- *N2H4 → *NH2NH + *H on C6H6*-precovered Mo(321), 1.2 C6H6* nm⁻², surface cell area 1.67 nm²: harmonic transition-state theory on optB88-vdW//rev-vdW-DF2 (remark: the same calculation in rev-vdW-DF2 missed its lab check on clean surfaces' barriers; any barrier to entering the layer is left out) base-10 logarithm of the reaction probability per incident gas molecule at 300 °C, if not blocked by the layer 0.0